Task: estimate the PBEsol on HSE06 geometries result for La on the Hf site complexed with Si on the Hf site in m-HfO2 (charge 0, spin 1/2, about C1 symmetry, nucleus: Hf with 7 O at 2.01 to 2.27 Å, 2.14 Å from the atom with the most spin) (remark: a lower, rearranged state exists; the isotropic part lacks core polarization).
Answer: isotropic hyperfine coupling constant of ¹⁷⁷Hf -14.7 MHz and dipolar ¹⁷⁷Hf hyperfine coupling constant T (A∥ = a_iso + 2T) 0.57 MHz